| formula | symmetry | case | theory | remark | result |
|---|---|---|---|---|---|
| FePt2 | - | (10-10)-cut slab, thickness ~15 Å, Os replacing the outermost Fe atoms | GGA-PBEsol | - | density of states within about 0.2 eV of the Fermi level 0.938 states/eV per atom; spin polarisation near the Fermi level -10.76 %; largest spin moment on one atom 3.145 μB |
| (010)-oriented WRuCu2Al6 surface | Amm2 | film 8.5 angstroms in thickness | DFT-LDA | - | density of states within about 0.2 eV of the Fermi level 0.481 states/eV per atom |
| (11-20)-oriented AuIn2SnBi surface | P3m1 | film 6.8 angstroms in thickness | TM | - | density of states within about 0.2 eV of the Fermi level 0.395 states/eV per atom |
| YNb2Ru3 | P4/mmm | - | GGA-PBEsol | - | density of states within about 0.2 eV of the Fermi level 0.900 states/eV per atom; shear modulus (Hill average) 60.67 GPa; Young's modulus (Hill average) 162.3 GPa; elastic constant C11 295.1 GPa; elastic constant C12 118.6 GPa; elastic constant C13 126.9 GPa |
| ZrNb2C2 | Immm | (100) surface, 8.1 Å film | r²SCAN | - | density of states within about 0.2 eV of the Fermi level 0.558 states/eV per atom |
| (11-20)-oriented TiAgIn surface | P63/mmc | film 7.0 angstroms in thickness | DFT-LDA | - | density of states within about 0.2 eV of the Fermi level 1.049 states/eV per atom |
| (110)-oriented Pt3Ag2 surface | I4/mmm | film 7.8 angstroms in thickness | HSE | - | density of states within about 0.2 eV of the Fermi level 0.486 states/eV per atom |
| (100)-oriented SrRhGa surface | P4/nmm | film 4.4 angstroms in thickness | r²SCAN | doubtful | density of states within about 0.2 eV of the Fermi level 0.645 states/eV per atom |
| (110)-oriented RhCu2Al3 surface | P4/mmm | film 10.7 angstroms in thickness | r²SCAN | - | density of states within about 0.2 eV of the Fermi level 0.321 states/eV per atom |
| (10-10)-oriented Zr3RhCo2Ga3 surface | P-62m | film 18.0 angstroms in thickness | HSE | - | density of states within about 0.2 eV of the Fermi level 0.490 states/eV per atom |
| Ce2In | P63/mmc | - | GGA-PBEsol | - | density of states within about 0.2 eV of the Fermi level 3.362 states/eV per atom; spin polarisation near the Fermi level 61.13 %; largest spin moment on one atom 1.048 μB |
| CaY4Pt5 | P4/mmm | - | r2SCAN+SOC | - | density of states within about 0.2 eV of the Fermi level 0.469 states/eV per atom |
| (010)-oriented Ca2Pd2Ge surface | C2/c | film 11.2 angstroms in thickness | r²SCAN | - | density of states within about 0.2 eV of the Fermi level 0.478 states/eV per atom |
| Hf3TiIn | Cmcm | - | GAM | - | density of states within about 0.2 eV of the Fermi level 0.984 states/eV per atom |
| C40 VSi2 | P6222 | (11-20) surface, 9.8 Å film | HSE | - | density of states within about 0.2 eV of the Fermi level 0.362 states/eV per atom |
| W6Mo | C2/m | - | LDA+SOC | - | density of states within about 0.2 eV of the Fermi level 0.469 states/eV per atom |